Computed values

Task: estimate the HSE06 result for Ca incorporated on the Al sublattice next to a N vacancy in w-aluminium nitride (charge -1, spin 1/2, about C1 symmetry, nucleus: Al with 4 N at 1.89 to 1.91 Å, 3.02 Å from the atom with the most spin).
Answer: ²⁷Al quadrupolar coupling constant 1.70 MHz, nuclear quadrupole coupling asymmetry η 0.53, site spin magnetisation (Voronoi-cell integration) 0.008 electrons, PAW-sphere s spin population of the atom 0.001 electrons, spin-up minus spin-down p occupation in the atom's PAW sphere 0.002 electrons and d-orbital spin population in the atom's PAW sphere 0.001 electrons

Q: What does r²SCAN on HSE06 geometries give for Ca incorporated on the Al sublattice next to F incorporated on the O sublattice in alpha-aluminum(III) oxide (space group #167) (charge +1, spin 1/2, about C1 symmetry, nucleus: Al with 6 O at 1.85 to 1.97 Å, 1.87 Å from the atom with the most spin)?
A: The ²⁷Al quadrupolar coupling constant is 1.31 MHz and the site spin magnetisation (Voronoi-cell integration) is -0.004 electrons.